DFT results

Crystal & Symmetry & Method & Remark & Result \\
\hline
ZnHg2O3 & Cmc21 & DFT-r2SCAN & has imaginary modes & most imaginary phonon frequency -12 cm-1 \\
AuAg3F8 & C222 & DFT-r2SCAN & has imaginary modes & most imaginary phonon frequency -13 cm-1 \\
ScCu2F8 & C2/m & DFT-r2SCAN & has imaginary modes & most imaginary phonon frequency -70 cm-1 \\
BaGeMoO6 & P312 & DFT-r2SCAN & has imaginary modes & most imaginary phonon frequency -50 cm-1; highest phonon frequency 776 cm-1 \\
AlMnFrF6 & Imma & r²SCAN+U & has imaginary modes & most imaginary phonon frequency -22 cm-1; highest phonon frequency 687 cm-1; highest longitudinal phonon frequency at gamma 675 cm-1 \\
AgYOSe & P4/nmm & DFT-r2SCAN & has imaginary modes & most imaginary phonon frequency -27 cm-1; highest phonon frequency 580 cm-1; highest longitudinal phonon frequency at gamma 562 cm-1 \\
CsTa3O12Se2 & P-3m1 & DFT-r2SCAN & has imaginary modes & most imaginary phonon frequency -20 cm-1; highest phonon frequency 1038 cm-1 \\
SrCaCu2O4 & I4/mmm & DFT-r2SCAN & has imaginary modes & most imaginary phonon frequency -91 cm-1 \\
Ga6Tb & P4/nbm & DFT-r2SCAN & has imaginary modes & most imaginary phonon frequency -24 cm-1; highest phonon frequency 266 cm-1 \\
BiInTaO6 & P42nm & DFT-r2SCAN & has imaginary modes & most imaginary phonon frequency -423 cm-1 \\
RbTh2P3O12 & C2/c & DFT-r2SCAN & has imaginary modes & most imaginary phonon frequency -19 cm-1; highest phonon frequency 1189 cm-1; highest longitudinal phonon frequency at gamma 1189 cm-1 \\
AuSr2O3 & Immm & DFT-r2SCAN & has imaginary modes & most imaginary phonon frequency -437 cm-1 \\
IrInBa2O6 & Fm-3m & DFT-r2SCAN & has imaginary modes & most imaginary phonon frequency -361 cm-1 \\
RhAuSe2 & R-3m & DFT-r2SCAN & has imaginary modes & most imaginary phonon frequency -19 cm-1; highest phonon frequency 286 cm-1; highest longitudinal phonon frequency at gamma 286 cm-1 \\
Ti3La2BaO10 & Cmcm & DFT-r2SCAN & has imaginary modes & most imaginary phonon frequency -95 cm-1; highest phonon frequency 880 cm-1; highest longitudinal phonon frequency at gamma 880 cm-1 \\
Bi2Sr2Ba2S & I4/mmm & r²SCAN+rVV10 & has imaginary modes & most imaginary phonon frequency -30 cm-1; highest phonon frequency 338 cm-1; highest longitudinal phonon frequency at gamma 338 cm-1 \\
Y2S3O12 & Pbcn & DFT-r2SCAN & has imaginary modes & most imaginary phonon frequency -20 cm-1; highest phonon frequency 1274 cm-1 \\
MoTaO5 & C2/c & r²SCAN+U & has imaginary modes & most imaginary phonon frequency -166 cm-1; highest phonon frequency 969 cm-1 \\
HfAg2BaF8 & P2/m & DFT-r2SCAN & has imaginary modes & most imaginary phonon frequency -72 cm-1; highest phonon frequency 578 cm-1 \\
Bi3CaO6 & R-3 & DFT-r2SCAN & has imaginary modes & most imaginary phonon frequency -106 cm-1 \\
CuLaSrSe3 & Cmcm & r²SCAN+rVV10 & has imaginary modes & most imaginary phonon frequency -25 cm-1; highest phonon frequency 215 cm-1; highest longitudinal phonon frequency at gamma 215 cm-1 \\
Au2CaSr4O8 & I4/mmm & DFT-r2SCAN & has imaginary modes & most imaginary phonon frequency -37 cm-1; highest phonon frequency 621 cm-1; highest longitudinal phonon frequency at gamma 610 cm-1 \\
YBaNaCl6 & P-31c & r²SCAN+rVV10 & has imaginary modes & most imaginary phonon frequency -12 cm-1; highest phonon frequency 304 cm-1; highest longitudinal phonon frequency at gamma 304 cm-1 \\
CuYO3 & P63cm & DFT-r2SCAN & has imaginary modes & most imaginary phonon frequency -187 cm-1 \\